{"compound": "S7 Sn4 Te1", "space_group": "Pm, monoclinic", "system": "neutral antisite S on the Sn sublattice (site 1 of 4), 24-atom host supercell", "method": "HSE06+D3(BJ)", "N(E) within ~0.4 eV of EF [states/eV per atom]": 0.045}
{"compound": "Au8 Bi1 Cu4", "space_group": "C2/m, monoclinic", "system": "Cd replacing Au (14-fold site), 1 out of 16", "method": "PBEsol", "N(E) within ~0.4 eV of EF [states/eV per atom]": 0.362}
{"compound": "Ga6 Pt1 Sr1", "space_group": "P4/mmm, tetragonal", "method": "AM05", "N(E) within ~0.4 eV of EF [states/eV per atom]": 0.293}
{"compound": "titanium(III) sulfide (Ti2S3)", "space_group": "R-3, rhombohedral", "system": "Sb replacing S, 1 out of 18", "method": "LDA", "N(E) within ~0.4 eV of EF [states/eV per atom]": 0.664}